## orthorhombic Sc2Pt (001) in Pnma, 16.5 Å film
DFT-PBE results
surface energy σ: 1.3 J/m^2

## hexagonal PtAu (11-20) in P-6m2, 8.3 Å film
EAM (force field) results
surface energy σ: 1.6 J/m^2

## tetragonal LiBeAs (100) in P4/nmm, 9.4 Å film
SCAN results
remark: doubtful: it includes the strain energy of another functional's geometry
surface energy σ: 0.7 J/m^2

## tetragonal BeZnO2 (110) in I-42d, 9.0 Å film
DFT-PBEsol results
surface energy σ: 1.2 J/m^2

## B3 AlP (110), 3.9 Å film
PET-OMat-S (machine-learned potential) results
surface energy σ: 0.7 J/m^2

## rhombohedral Al2CS (11-20) in R3m, 3.4 Å film
DFT (LDA) results
surface energy σ: 1.0 J/m^2

## hexagonal RhCo (11-20) in P-6m2, 3.9 Å film
DFT-PBEsol results
surface energy σ: 2.7 J/m^2

## cubic La3Ga (111) in Pm-3m, 11.4 Å film
DFT-PBE results
surface energy σ: 0.7 J/m^2

## CsCl-type KCl (110), 16.3 Å film
PET-OMat-S (machine-learned potential) results
surface energy σ: 0.2 J/m^2
experimental value: KCl (Fm-3m): surface energy = 0.11 J/m² (298 K)

## chalcopyrite CdGeAs2 (110) in I-42d, 4.2 Å film
DFT-PBE results
remark: doubtful: it includes the strain energy of another functional's geometry
surface energy σ: 0.4 J/m^2

## AlB2-type ScB2 (11-20) in P6/mmm, 6.3 Å film
DFT (LDA) results
remark: doubtful: it includes the strain energy of another functional's geometry
surface energy σ: 3.7 J/m^2

## monoclinic BaSrCuO3 (100) in C2/m, 6.5 Å film
DFT-PBE results
surface energy σ: 0.4 J/m^2

## orthorhombic InAlP2 (010) in Pmc2_1, 13.8 Å film
DFT-r2SCAN results
surface energy σ: 0.7 J/m^2

## AuSn2 in Fm-3m, (111) surface, 3.9 Å film
DFT (LDA) results
remark: doubtful: it includes the strain energy of another functional's geometry
surface energy σ: 0.5 J/m^2

## rhombohedral CaGeSi (11-20) in R3m, 11.8 Å film
DFT-r2SCAN results
surface energy σ: 1.0 J/m^2

## w-BN (11-20), 3.8 Å film
non-SCC DFTB+LJ (tight binding) results
surface energy σ: 1.7 J/m^2